CpH adsorbed on Si-terminated IrSi(011) (axes b < a < c)
functional: RPBE//rev-vdW-DF2
remark: the same calculation in rev-vdW-DF2 missed its lab check on binding energies
ΔG_ads (harmonic approximation, 200 °C, 10 Pa): 0.76 eV
ΔG_ads (harmonic approximation, 300 °C, 10 Pa): 1.05 eV
ΔG_ads (harmonic approximation, 400 °C, 10 Pa): 1.34 eV

scission of chemisorbed SiIOH into adsorbed SiOH and adsorbed I on CsCl-type RuSi(110) with Ru/Si termination
functional: optB88-vdW//rev-vdW-DF2
remark: the same calculation in rev-vdW-DF2 missed its lab check
activation barrier relative to the adsorbed reactant: 0.10 eV

gas-phase dissociative ionization e⁻ + W(NtBu)2(NMe2)2 → W(NtBu)2(NMe2) + NMe2⁺ + 2 e⁻
functional: B2GP-PLYP-D3(BJ)//ωB97X-D3(BJ)
remark: not checked against measurements; a ground state's spin is unsure; the ion is taken intact, though it has a lower isomer
thermodynamic energy threshold E_thr at 0 K: 12.69 eV

beta-Ga2O3 [C2/m], interstitial C, net spin 0 μB at charge 0 and 1 μB at charge -1, in a metastable form at charge 0
functional: r2SCAN
remark: a lower electronic state was found; one vibration describes it poorly; such values missed their lab check
mean number of phonons emitted (Huang–Rhys factor) on relaxing in charge state 0 from the charge -1 geometry: 28
effective mode energy in charge state 0, one-dimensional 0/-1 configuration coordinate: 50 meV
effective mode energy in charge state -1, one-dimensional 0/-1 configuration coordinate: 59 meV

polar orthorhombic (Pca21) HfO2 with Ti on 6.25% of the cation sites, clamped to the polar phase's (111) plane at +2% biaxial strain, in its own lowest orientation, one quasi-random Hf30Ti2O64 cell
functional: PBEsol
remark: not checked against measurements
calculated band gap E_g (counting any defect levels): 2.99 eV

hydroxylated (-111) surface of monoclinic ZrO2, with 4.5 bridging OH groups per nm², reaction C2H3O2* + H2 → AcOH + H* at a full inhibitor layer of acetic acid (bound by AcOH + OH* → C2H3O2* + H2O; 4.5 per nm²), surface cell area 1.33 nm²
functional: r²SCAN+rVV10
bond distance of the new H-Zr bond in the final state: 2.01 angstrom

reaction Ru(EtCp)(dmpd)* → Ru(CH3C(CH)CHC(CH2)CH3)(EtCp)* + H* on Ru(0001) precovered with 10.1 H per nm², 1.59 nm² cell, dmpd: 2,4-dimethylpentadienyl
functional: r²SCAN+rVV10//rev-vdW-DF2
remark: the same calculation in rev-vdW-DF2 missed its lab check on clean surfaces' barriers; the search may have missed a lower arrangement of the layer; any barrier to entering the layer is left out
E_TS − E(gas-phase reactant): -1.09 eV

anatase TiO2:Ca,Ta (1 Ca and 2 Ta at Ti sites, 8-formula-unit cell), minimum-energy configuration among those examined, symmetry P1, at zero applied stress, ideal anatase axes ordered a ≤ b
functional: r²SCAN+rVV10
remark: this method missed its lab check; the cell is polar, so this may be a frozen ferroelectric's response
soft-mode frequency along the a axis: 247 cm⁻¹
b-axis soft-mode frequency: 161 cm⁻¹
soft-mode frequency ω_s in the c direction: 274 cm⁻¹
soft-mode fraction of the ionic dielectric constant along a: 0.30
soft-mode share of the b-axis lattice permittivity: 0.11
Δε_soft/ε_ion along c: 0.13

free-standing 2H-WSe2 monolayer with an adsorbed Ni atom
functional: r²SCAN+rVV10
remark: not checked against measurements
binding energy of the free neutral atom to the sheet (positive if bound): 2.60 eV

F_i in amorphous InGaZnO4 with a low mass density of 4.75 g/cm³, fluoride site at q = -1, bond lengths F–Ga 2.05 Å, F–In 2.24 and 2.31 Å, Fermi level at the CBM, relative to ½F2
functional: HSE06 (relaxed in HSE06)
remark: a learned potential made the glass; not checked against measurements; one site in one model
energy required to form the defect in charge state -1: -3.29 eV

gaseous Mo4F20 in the saturated vapor over solid Mo4F20, molecular solid, space group: C2/m, formula units per primitive cell: 1
functional: rev-vdW-DF2
remark: this method missed its lab check on differences between like compounds; melting and decomposition are ignored; the crystal's vibrations may need more k-points; a very soft mode may overstate the entropy and pressure; this functional's sublimation energies depend on the pseudopotentials
equilibrium mole fraction at the temperature corresponding to a vapor pressure of 1 mmHg: 1

perovskite BaTiO3 with 4 Ca for Ba in 8 formula units, one quasi-random cell, stress-free, space group Pmm2
functional: HSE06 on r²SCAN+rVV10 geometries
remark: not checked against measurements
calculated band gap E_g: 3.52 eV

amorphous hydrogenated carbon (a-C:H) containing 36 at.% hydrogen (C96H54 model), one NH3 molecule, at one cell's bottleneck, in a ring of 27 C atoms, centred 1.45 Å from the nearest atom of the undisturbed glass, closest contact H to H 1.68 Å, at the transition state
functional: r²SCAN+rVV10
remark: the glass is a bond-switching model; for the intact gas, which may also react with the glass
7th highest harmonic eigenfrequency of the guest with the glass immobilised: 480 cm⁻¹
8th highest harmonic eigenfrequency of the guest with the glass immobilised: 410 cm⁻¹
9th highest harmonic eigenfrequency of the guest with the glass immobilised: 360 cm⁻¹
10th highest harmonic eigenfrequency of the guest with the glass immobilised: 320 cm⁻¹
11th highest harmonic eigenfrequency of the guest with the glass immobilised: 270 cm⁻¹

dissociation of adsorbed CHC into adsorbed C2 and H on the N/Ti-terminated TiN(100) surface
functional: r²SCAN+rVV10//rev-vdW-DF2
remark: the same calculation in rev-vdW-DF2 missed its lab check
activation barrier relative to the adsorbed reactant: 2.08 eV

the gas-phase dissociative ionization e⁻ + InMe(OEt) → In(OEt)⁺ + CH3 + 2 e⁻
functional: r²SCAN-D4//ωB97X-D3(BJ)
remark: not checked against measurements
thermodynamic energy threshold E_thr at 0 K: 8.77 eV

interstitial hydrogen near the interface between amorphous Al2O3 and the underlying amorphous SiO2, 4.9 Å inside a-Al2O3 from interface 2, coordinated by 1 O (q = +1) or 2 Al (q = -1), E_F = E_V of a-Al2O3, H2 molecule reference
functional: r2SCAN
remark: one site in one model; not checked against measurements
formation energy of the +1 charge state: -2.24 eV

Al(N(CH3)2)2Cl(ads) on aluminum/cobalt-terminated CoAl(110)
functional: detailed balance with unit sticking on optB88-vdW//rev-vdW-DF2
remark: the same calculation in rev-vdW-DF2 missed its lab check on binding energies
base-10 logarithm of the desorption rate constant in s⁻¹ at 200 °C: -8.7
base-10 logarithm of the desorption rate constant in s⁻¹ at 300 °C: -3.8
base-10 logarithm of the desorption rate constant in s⁻¹ at 400 °C: -0.4

amorphous InGaZnO_x (In/Ga/Zn molar ratio 3/1/2), O atom (bonded to 4 In at 2.10 to 2.22 Å), quenched structure 1, no defects
functional: r²SCAN with semicore states
remark: such values missed their lab check; a learned potential made the glass
NQCC C_Q for ¹⁷O: -1.76 MHz

amorphous InGaZnO_x (In/Ga/Zn molar ratio 1/1/2), Ga atom (bonded to 4 O at 1.81 to 1.94 Å), quenched structure 6, no defects
functional: LAK on r²SCAN geometries
remark: such values missed their lab check; a learned potential made the glass; the sign means little, as η is near 1
⁷¹Ga QCC (C_Q): 20.7 MHz

extra Cu atom in borosilicate glass with four B to 15 Si, averaged over the lowest-energy site in each cell
functional: r²SCAN+rVV10 on r²SCAN geometries
remark: not checked against measurements; the glass is a bond-switching model
ε(+2/+1) − E_v: 0.04 eV
ε(+1/−1) − E_v: 4.54 eV

gaseous GaBr3(SMe2)
functional: PBE0-D3(BJ)
shortest Ga-Br distance, centre to ligand: 2.295 angstrom
r_max(Ga–Br), central atom to ligand: 2.310 angstrom
Ga-S bond length (central atom to ligand): 2.415 angstrom
q_IAO of the central Ga: 0.48 e
q_Bader(Ga), central atom: 1.41 e

single Cu adatom on a free-standing pristine 1H-NbS2 monolayer, adsorption site, 48-atom periodic sheet
functional: rev-vdW-DF2
φ on the metal-atom side: 5.86 eV

monoclinic P21/c polymorph of ZrO2 doped with lanthanum (6.25% of metal sites, each cation plane normal to the polar phase's b axis filled before the adjacent one is started) and compensated by oxygen vacancies (1.56% of oxygen sites), no applied stress or strain, modeled with a Zr30La2O63 cell
functional: HSE06
remark: not checked against measurements
smallest pseudocubic lattice constant: 5.179 angstrom
second-longest pseudocubic lattice parameter: 5.232 angstrom
length of the longest pseudocubic cell edge: 5.342 angstrom

a shorted capacitor of polar (Pca21) Hf0.5Zr0.5O2 (111) between Ru(0001) electrodes, 6 cation planes thick, ordered alloy, at -1% biaxial strain, hcp Ru strained to fit the film, abrupt single-domain model, polarization counted from cubic fluorite
functional: r²SCAN+rVV10
remark: this method missed its lab check; includes any change in the interface's bonding
change in the interfacial barrier E_C − E_F on ferroelectric switching (P away from minus toward the electrode): -0.23 eV
switching-induced shift of the electron injection barrier, extrapolated to a thick film (P away from minus toward the electrode): -0.21 eV
λ_eff of the electrode/film interface: -0.027 angstrom